With r2SCAN, we obtain for monoclinic CdN<sub>6</sub> (C2, no. 5) (-2.4% [100] uniaxial strain) a maximum distance from N to its first-shell neighbors of 1.202 Å and a strain averaged over the two transverse directions of 0.353 %. Calculations on C40 VSi2 (P6422) with HISS yield a lowest optical phonon frequency at Γ (imaginary shown as negative) of 170.8 cm^-1.